Computed values

Task: estimate the HSE06 hybrid DFT result for aluminum at the silicon position (next to 4 C) in C₅GeSi₅Sn (#3) (substituted fraction x = 1/10).
Answer: computed largest energy gap near the Fermi level 0.449 eV and computed energy separation between the highest filled and lowest empty states 0.000 eV

Task: estimate the DFT (PBEsol) result for Ca3Ni4Cu4 (I-42m).
Answer: average DOS within approximately ±0.4 eV of the Fermi level 0.701 states/eV per atom

Q: What does HSE06 hybrid DFT give for the (11-20) surface of LiCl (P63/mmc) (10.6 Å film)?
A: The average nearest-neighbor distance is 2.372 Å, the slab thickness d between the centres of the outermost atoms is 10.79 Å and the smallest interatomic separation is 2.370 Å.

Task: estimate the HSE03 result for magnesium at the silver position in AgF₆KSi (#149) (substituted fraction x = 1/6).
Answer: computed largest energy gap near the Fermi level 2.753 eV, computed energy separation between the highest filled and lowest empty states 1.250 eV and total magnetic moment per cell 1 Bohr magnetons

Q: What does HISS give for the (10-10) surface of TiNb2Ru3 (P-3m1) (7.6 Å film) (remark: doubtful: it includes the strain energy of another functional's geometry)?
A: The surface energy γ is 2.72 J/m^2.

Task: estimate the r2SCAN+rVV10 result for ZrCo2Al (Fm-3m).
Answer: average DOS within approximately ±0.4 eV of the Fermi level 0.416 states/eV per atom, spin polarization near the Fermi level 62.93 % and largest single-site spin moment (m_max) 0.791 Bohr magnetons

Task: estimate the r2SCAN meta-GGA result for Ti substituting for Hf (next to 6 N) in Hf2VCN2 (P3m1) (1 in 8) (remark: doubtful: the cells may differ in a second way, such as a distortion that only some of them made, so their differences needn't come from the stated change).
Answer: cell parameter a 3.146 Å, lattice parameter c 7.527 Å, mean distance between the dopant and its 6 nearest neighbours 2.181 Å and per-atom volume change ΔV/V0 -1.633 %

Task: estimate the HSE12s result for the (100) surface plane of HI₂K (#140) (t_film = 3.9 Å) (remark: doubtful: it includes the strain energy of another functional's geometry).
Answer: surface energy γ 0.09 J/m^2

Task: estimate the DFT (PBEsol) result for niobium gallium fluoride (NbGaF₆) (#225).
Answer: incompressibility 18 GPa

Task: estimate the r2SCAN+SOC result for the (11-20) surface of KCdBiCl6 (P312) (13.8 Å film) (remark: doubtful: it includes the strain energy of another functional's geometry).
Answer: surface energy γ 0.20 J/m^2

Task: estimate the rev-vdW-DF2 result for a two-dimensional structure of S₂Se₂VZr (#10) (layer count 2).
Answer: net magnetization 0.18 μB per atom

Task: estimate the r2SCAN+SOC result for TaNbMo2 (Cmm2) (remark: doubtful: it includes the strain energy of another functional's geometry).
Answer: ΔHf -0.07 eV/atom